First-principles data

[DFT (r2SCAN)] amorphous Ga₂O₃, O atom (bonded to 3 Ga; 1.86 Å from the defect) at interstitial H (charge +1; as a hydroxyl; nearest metals Ga at 2.5 Å, Ga at 2.5 Å, Ga at 2.7 Å, Ga at 2.9 Å and Ga at 3.1 Å) (remark: not checked against measurements; a learned potential made the glass; without the cell's charged background, about 0.2 eV higher per unit of positive charge; with the core hole its sign may differ): O 1s binding energy shift without final-state effects, relative to the O average in the defect-free film = 0.17 eV, initial-state ΔBE(O 1s) vs. the same atom without the defect = 0.35 eV
[DFT (r2SCAN)] indium zinc oxide (amorphous, 1 In per 3 Zn), O atom (bonded to 1 In and 3 Zn; 2.97 Å from the defect) at an O vacancy with one H 4.1 Å away (charge -1; as H on metal; the missing O was bonded to 1 In and 3 Zn; the metals nearest to the vacant site are In at 1.4 Å, Zn at 1.8 Å, Zn at 2.1 Å, Zn at 2.7 Å and Zn at 3.3 Å) (remark: not checked against measurements; a learned potential made the glass; it may ionize in a larger cell; metals trap two of the electrons, and in HSE06 such forms are almost never as stable as charge +1; without the cell's charged background, about 0.2 eV higher per unit of positive charge; with the core hole its sign may differ): O 1s binding energy shift without final-state effects, relative to the O average in the defect-free film = -0.14 eV, initial-state ΔBE(O 1s) vs. the same atom without the defect = -0.11 eV
[DFT (r2SCAN)] gallium zinc oxide (amorphous, 2 Ga per 1 Zn), O atom (neighbours Ga at 1.89 Å (which has 5 O), Ga at 1.90 Å (4 O), Zn at 2.02 Å (4 O), Zn at 2.09 Å (4 O); 3.89 Å from the defect) at an O vacancy (charge +2; the missing O was bonded to 2 Ga and 2 Zn; nearest metals Ga at 2.1 Å, Ga at 2.3 Å, Zn at 2.4 Å, Zn at 2.7 Å and Ga at 3.6 Å) (remark: not checked against measurements; a learned potential made the glass; without the cell's charged background, about 0.2 eV higher per unit of positive charge; with the core hole its sign may differ): O 1s binding energy shift without final-state effects, relative to the O average in the defect-free film = 0.15 eV, initial-state ΔBE(O 1s) vs. the same atom without the defect = 1.26 eV
[DFT (r2SCAN)] amorphous In-Ga-Zn oxide (In:Ga:Zn = 10:1:1), O atom (bonded to 4 In; 3.33 Å from the defect) at an O vacancy holding two H (charge +2; as one H on metal and a hydroxyl; the missing O was bonded to 3 In and 1 Ga; nearest metals Ga at 1.8 Å, In at 2.2 Å, In at 2.5 Å, In at 2.8 Å and In at 3.6 Å) (remark: not checked against measurements; a learned potential made the glass; includes a lasting rearrangement of the glass; without the cell's charged background, about 0.2 eV higher per unit of positive charge; with the core hole its sign may differ): O 1s binding energy shift without final-state effects, relative to the O average in the defect-free film = -0.05 eV, initial-state ΔBE(O 1s) vs. the same atom without the defect = 0.20 eV
[DFT (r2SCAN)] In-Ga-Zn oxide (amorphous, 1:2:1 metal atomic ratio), O atom (bonded to 1 In and 2 Ga; 3.56 Å from the defect) at an O vacancy holding one H (charge +1; as H on metal; the missing O was bonded to 1 In, 1 Ga and 1 Zn; nearest metals Zn at 2.0 Å, Ga at 2.0 Å, In at 2.9 Å, Ga at 3.1 Å and Ga at 3.2 Å) (remark: not checked against measurements; a learned potential made the glass; without the cell's charged background, about 0.2 eV higher per unit of positive charge; with the core hole its sign may differ): O 1s binding energy shift without final-state effects, relative to the O average in the defect-free film = 0.10 eV, initial-state ΔBE(O 1s) vs. the same atom without the defect = 0.09 eV
[DFT (r2SCAN)] indium gallium oxide (amorphous, 1 In per 1 Ga), O atom (bonded to 3 Ga; 2.68 Å from the defect) at an O vacancy holding one H (charge +1; as H on metal; the missing O was bonded to 1 In and 2 Ga; nearest metals Ga at 1.9 Å, Ga at 1.9 Å, In at 2.4 Å, In at 3.4 Å and Ga at 3.5 Å) (remark: not checked against measurements; a learned potential made the glass; without the cell's charged background, about 0.2 eV higher per unit of positive charge; with the core hole its sign may differ): O 1s binding energy shift without final-state effects, relative to the O average in the defect-free film = 1.36 eV, initial-state ΔBE(O 1s) vs. the same atom without the defect = 0.38 eV
[DFT (r2SCAN)] gallium zinc oxide (amorphous, 1 Ga per 1 Zn), O atom (bonded to 2 Ga and 1 Zn; 2.29 Å from the defect) at an O vacancy holding one H (charge +1; as H on metal; the missing O was bonded to 1 Ga and 3 Zn; nearest metals Zn at 1.7 Å, Zn at 2.0 Å, Ga at 2.1 Å, Zn at 2.9 Å and Ga at 3.4 Å) (remark: not checked against measurements; a learned potential made the glass; without the cell's charged background, about 0.2 eV higher per unit of positive charge; with the core hole its sign may differ): O 1s binding energy shift without final-state effects, relative to the O average in the defect-free film = -0.12 eV, initial-state ΔBE(O 1s) vs. the same atom without the defect = 0.41 eV
[DFT (r2SCAN)] In-Ga-Zn oxide (amorphous, 2:3:1 metal atomic ratio), O atom (bonded to 1 In and 2 Ga; 3.80 Å from the defect) at interstitial H (charge -1; as H on metal; nearest metals In at 1.9 Å, In at 2.0 Å, Ga at 2.7 Å, In at 3.1 Å and Zn at 3.2 Å) (remark: not checked against measurements; a learned potential made the glass; usually not the lowest form at this charge; includes a lasting rearrangement of the glass; without the cell's charged background, about 0.2 eV higher per unit of positive charge; with the core hole its sign may differ): O 1s binding energy shift without final-state effects, relative to the O average in the defect-free film = 0.21 eV, initial-state ΔBE(O 1s) vs. the same atom without the defect = -0.12 eV
[DFT (r2SCAN)] gallium zinc oxide (amorphous, 1 Ga per 2 Zn), O atom (bonded to 3 Ga; 3.36 Å from the defect) at an O vacancy (charge +2; the missing O was bonded to 1 Ga and 3 Zn; nearest metals Zn at 2.5 Å, Zn at 2.7 Å, Zn at 2.8 Å, Zn at 2.9 Å and Ga at 3.0 Å) (remark: not checked against measurements; a learned potential made the glass; includes a lasting rearrangement of the glass; without the cell's charged background, about 0.2 eV higher per unit of positive charge; with the core hole its sign may differ): O 1s binding energy shift without final-state effects, relative to the O average in the defect-free film = 0.72 eV, initial-state ΔBE(O 1s) vs. the same atom without the defect = -0.19 eV
[DFT (r2SCAN)] amorphous In-Zn oxide (In:Zn = 1:5), O atom (bonded to 1 In and 3 Zn; 3.04 Å from the defect) at an O vacancy with one H 2.7 Å away (charge -1; as H on metal; the missing O was bonded to 4 Zn; the metals nearest to the vacant site are Zn at 1.6 Å, Zn at 1.7 Å, Zn at 1.7 Å, Zn at 2.8 Å and Zn at 3.1 Å) (remark: not checked against measurements; a learned potential made the glass; metals trap two of the electrons, and in HSE06 such forms are almost never as stable as charge +1; without the cell's charged background, about 0.2 eV higher per unit of positive charge; with the core hole its sign may differ): O 1s binding energy shift without final-state effects, relative to the O average in the defect-free film = -0.05 eV, initial-state ΔBE(O 1s) vs. the same atom without the defect = -0.21 eV
[DFT (r2SCAN)] indium zinc oxide (amorphous, 1 In per 2 Zn), O atom (neighbours In at 2.19 Å (which has 6 O), In at 2.19 Å (6 O), In at 2.26 Å (6 O), In at 2.39 Å (6 O); 2.49 Å from the defect) at interstitial H (charge -1; as H on metal; nearest metals Zn at 1.6 Å, In at 1.9 Å, Zn at 2.1 Å, Zn at 2.6 Å and Zn at 3.2 Å) (remark: not checked against measurements; a learned potential made the glass; usually not the lowest form at this charge; without the cell's charged background, about 0.2 eV higher per unit of positive charge; with the core hole its sign may differ): O 1s binding energy shift without final-state effects, relative to the O average in the defect-free film = -0.67 eV, initial-state ΔBE(O 1s) vs. the same atom without the defect = -0.51 eV
[DFT (r2SCAN)] InGaZnO₄ (amorphous, quench rate = 3 K/ps), O atom (bonded to 2 In and 1 Ga; 3.21 Å from the defect) at an O vacancy holding two H (charge +2; as one H on metal and a hydroxyl; the missing O was bonded to 2 In and 2 Zn; nearest metals In at 2.1 Å, In at 2.1 Å, Zn at 2.2 Å, Zn at 2.5 Å and Ga at 3.4 Å) (remark: not checked against measurements; a learned potential made the glass; without the cell's charged background, about 0.2 eV higher per unit of positive charge; with the core hole its sign may differ): O 1s binding energy shift without final-state effects, relative to the O average in the defect-free film = -0.10 eV, initial-state ΔBE(O 1s) vs. the same atom without the defect = 0.12 eV
[DFT (r2SCAN)] indium zinc oxide (amorphous, 2 In per 1 Zn), O atom (bonded to 2 In and 2 Zn; 3.42 Å from the defect) at an O vacancy holding one H (charge +1; as H on metal; the missing O was bonded to 3 In; nearest metals In at 2.0 Å, In at 2.3 Å, In at 2.4 Å, In at 3.1 Å and In at 3.2 Å) (remark: not checked against measurements; a learned potential made the glass; the structure isn't a minimum in HSE06; without the cell's charged background, about 0.2 eV higher per unit of positive charge; with the core hole its sign may differ): O 1s binding energy shift without final-state effects, relative to the O average in the defect-free film = 0.70 eV, initial-state ΔBE(O 1s) vs. the same atom without the defect = 0.07 eV
[DFT (r2SCAN)] In-Ga-Zn oxide (amorphous, 4:1:1 metal atomic ratio), O atom (bonded to 2 In, 1 Ga and 1 Zn; 2.82 Å from the defect) at interstitial H (charge -1; as a hydroxyl; nearest metals In at 2.6 Å, In at 2.7 Å, In at 2.8 Å, Zn at 3.2 Å and In at 3.2 Å) (remark: not checked against measurements; a learned potential made the glass; it may ionize in a larger cell; metals trap two of the electrons, and in HSE06 such forms are almost never as stable as charge +1; without the cell's charged background, about 0.2 eV higher per unit of positive charge; with the core hole its sign may differ): O 1s binding energy shift without final-state effects, relative to the O average in the defect-free film = 0.31 eV, initial-state ΔBE(O 1s) vs. the same atom without the defect = 0.02 eV
[DFT (r2SCAN)] In-Ga-Zn oxide (amorphous, 1:1:4 metal atomic ratio), O atom (bonded to 3 In and 1 Ga; to 2 In and 1 Ga without the defect; 2.43 Å from the defect) at an O vacancy (charge +2; the missing O was bonded to 1 Ga and 3 Zn; nearest metals Ga at 1.8 Å, Zn at 2.0 Å, Zn at 2.3 Å, Zn at 2.5 Å and Ga at 2.9 Å) (remark: not checked against measurements; a learned potential made the glass; without the cell's charged background, about 0.2 eV higher per unit of positive charge; with the core hole its sign may differ): O 1s binding energy shift without final-state effects, relative to the O average in the defect-free film = 0.22 eV, initial-state ΔBE(O 1s) vs. the same atom without the defect = 0.63 eV
[DFT (r2SCAN)] gallium zinc oxide (amorphous, 1 Ga per 5 Zn), interstitial H (charge +1) (remark: not checked against measurements; a learned potential made the glass; without the cell's charged background, about 0.2 eV higher per unit of positive charge; with the core hole its sign may differ; some sites include a lasting rearrangement of the glass): initial-state O 1s ⟨E_B(with defect) − E_B(without defect)⟩ over the same non-OH O atoms within 4 Å of the defect (average of 28 sites) = 0.08 eV, initial-state O 1s binding energy shift (averaged over non-hydroxyl O within 4 Å of the defect, relative to the same atoms in the defect-free structure, minimum of 28 sites) = -0.10 eV, maximum over 28 defect sites of the mean initial-state O 1s core-level binding-energy shift of non-hydroxyl O atoms within 4 Å of the defect, relative to the same atoms without the defect = 0.21 eV
[DFT (r2SCAN)] In-Ga-Zn oxide (amorphous, 3:1:2 metal atomic ratio), O atom (bonded to 2 In and 2 Zn; 3.10 Å from the defect) at two interstitial H from a split H2 (charge 0; as one H on metal and a hydroxyl; the metals nearest to either H are Zn at 1.6 Å, Zn at 1.9 Å, Ga at 2.3 Å, Zn at 2.5 Å and In at 2.7 Å) (remark: not checked against measurements; a learned potential made the glass; includes a lasting rearrangement of the glass; with the core hole its sign may differ): O 1s binding energy shift without final-state effects, relative to the O average in the defect-free film = 0.37 eV, initial-state ΔBE(O 1s) vs. the same atom without the defect = 0.04 eV
[DFT (r2SCAN)] indium gallium oxide (amorphous, 1 In per 2 Ga), O atom (bonded to 2 In and 1 Ga; 2.93 Å from the defect) at an O vacancy with two H 3.5 and 4.1 Å away (charge 0; as two H on metals; the missing O was bonded to 1 In and 2 Ga; the metals nearest to the vacant site are Ga at 2.0 Å, In at 2.0 Å, Ga at 2.3 Å, In at 3.0 Å and In at 3.5 Å) (remark: not checked against measurements; a learned potential made the glass; with the core hole its sign may differ): O 1s binding energy shift without final-state effects, relative to the O average in the defect-free film = 0.00 eV, initial-state ΔBE(O 1s) vs. the same atom without the defect = -0.27 eV
[DFT (r2SCAN)] In-Ga-Zn oxide (amorphous, 1:4:1 metal atomic ratio), O atom (neighbours Zn at 1.88 Å (which has 4 O), Ga at 1.88 Å (4 O), Ga at 1.90 Å (5 O); 2.03 Å from the defect) at an O vacancy (charge +2; the missing O was bonded to 1 In, 2 Ga and 1 Zn; nearest metals Ga at 1.9 Å, Zn at 2.2 Å, In at 2.3 Å, Ga at 2.4 Å and Ga at 3.5 Å) (remark: not checked against measurements; a learned potential made the glass; includes a lasting rearrangement of the glass; without the cell's charged background, about 0.2 eV higher per unit of positive charge; with the core hole its sign may differ): O 1s binding energy shift without final-state effects, relative to the O average in the defect-free film = 0.14 eV, initial-state ΔBE(O 1s) vs. the same atom without the defect = 0.54 eV
[DFT (r2SCAN)] gallium zinc oxide (amorphous, 5 Ga per 1 Zn), O atom (bonded to 3 Ga; 3.90 Å from the defect) at an O vacancy (charge 0; the missing O was bonded to 3 Ga; nearest metals Ga at 1.6 Å, Ga at 1.7 Å, Ga at 2.3 Å, Ga at 3.2 Å and Ga at 3.3 Å) (remark: not checked against measurements; a learned potential made the glass; includes a lasting rearrangement of the glass; with the core hole its sign may differ): O 1s binding energy shift without final-state effects, relative to the O average in the defect-free film = 0.06 eV, initial-state ΔBE(O 1s) vs. the same atom without the defect = -0.01 eV
[DFT (r2SCAN)] In-Ga-Zn oxide (amorphous, 2:1:2 metal atomic ratio), O atom (bonded to 2 In and 1 Zn; 3.97 Å from the defect) at interstitial H (charge +1; as a hydroxyl; nearest metals Ga at 2.4 Å, Zn at 2.4 Å, Ga at 2.9 Å, Zn at 3.0 Å and In at 3.3 Å) (remark: not checked against measurements; a learned potential made the glass; without the cell's charged background, about 0.2 eV higher per unit of positive charge; with the core hole its sign may differ): O 1s binding energy shift without final-state effects, relative to the O average in the defect-free film = -0.16 eV, initial-state ΔBE(O 1s) vs. the same atom without the defect = 0.14 eV
[DFT (r2SCAN)] In-Ga-Zn oxide (amorphous, 3:2:1 metal atomic ratio), O atom (bonded to 3 In and 1 Zn; 2.82 Å from the defect) at interstitial H (charge -1; as a hydroxyl; nearest metals Ga at 2.5 Å, In at 2.7 Å, In at 2.9 Å, In at 2.9 Å and In at 3.0 Å) (remark: not checked against measurements; a learned potential made the glass; it may ionize in a larger cell; metals trap two of the electrons, and in HSE06 such forms are almost never as stable as charge +1; includes a lasting rearrangement of the glass; without the cell's charged background, about 0.2 eV higher per unit of positive charge; with the core hole its sign may differ): O 1s binding energy shift without final-state effects, relative to the O average in the defect-free film = -0.35 eV, initial-state ΔBE(O 1s) vs. the same atom without the defect = -0.06 eV
[DFT (r2SCAN)] indium zinc oxide (amorphous, 5 In per 1 Zn), O atom (bonded to 4 In; 3.10 Å from the defect) at an O vacancy holding one H (charge +1; as H on metal; the missing O was bonded to 3 In; nearest metals In at 2.0 Å, In at 2.0 Å, In at 2.2 Å, Zn at 3.3 Å and In at 3.6 Å) (remark: not checked against measurements; a learned potential made the glass; without the cell's charged background, about 0.2 eV higher per unit of positive charge; with the core hole its sign may differ): O 1s binding energy shift without final-state effects, relative to the O average in the defect-free film = 0.16 eV, initial-state ΔBE(O 1s) vs. the same atom without the defect = 0.18 eV
[DFT (r2SCAN)] In-Ga-Zn oxide (amorphous, 2:1:3 metal atomic ratio), O atom (bonded to 1 Ga and 3 Zn; 3.13 Å from the defect) at an O vacancy (charge 0; the missing O was bonded to 1 In and 2 Zn; nearest metals Zn at 1.2 Å, In at 1.8 Å, Zn at 2.5 Å, Zn at 3.3 Å and Zn at 3.3 Å) (remark: not checked against measurements; a learned potential made the glass; with the core hole its sign may differ): O 1s binding energy shift without final-state effects, relative to the O average in the defect-free film = 0.61 eV, initial-state ΔBE(O 1s) vs. the same atom without the defect = 0.16 eV
[DFT (r2SCAN)] indium gallium oxide (amorphous, 1 In per 5 Ga), O atom (bonded to 3 Ga; 2.57 Å from the defect) at an O vacancy holding one H (charge +1; as H on metal; the missing O was bonded to 3 Ga; nearest metals Ga at 1.8 Å, Ga at 2.0 Å, Ga at 2.1 Å, Ga at 3.1 Å and Ga at 3.6 Å) (remark: not checked against measurements; a learned potential made the glass; without the cell's charged background, about 0.2 eV higher per unit of positive charge; with the core hole its sign may differ): O 1s binding energy shift without final-state effects, relative to the O average in the defect-free film = -0.04 eV, initial-state ΔBE(O 1s) vs. the same atom without the defect = -0.12 eV
[DFT (r2SCAN)] In-Ga-Zn oxide (amorphous, 1:1:2 metal atomic ratio), O atom (bonded to 2 Ga and 1 Zn; 3.11 Å from the defect) at interstitial H (charge -1; as H on metal; nearest metals Zn at 1.6 Å, Ga at 1.7 Å, Ga at 3.5 Å, In at 3.5 Å and In at 3.6 Å) (remark: not checked against measurements; a learned potential made the glass; usually not the lowest form at this charge; without the cell's charged background, about 0.2 eV higher per unit of positive charge; with the core hole its sign may differ): O 1s binding energy shift without final-state effects, relative to the O average in the defect-free film = 0.28 eV, initial-state ΔBE(O 1s) vs. the same atom without the defect = -0.15 eV